Calculated properties

According to r²SCAN, the recoil ejection of ZnCl from the surface of wurtzite ZnO(10-10), initially bare, with O replaced by 2 Cl at 4.5 per nm² (Zn at z_top − 1.23 Å (z_top = highest atom), ZnCl kicked as one unit along the outward normal with its shared ligands, bonded to the surface via 1 Zn-O, 2 Zn-Cl and 1 Cl-Zn, A = 1.34 nm², T = 0 K) (remark: on a coarse k-mesh that may miss the band edges) has a calculated slab band gap before the recoil of 1.35 eV.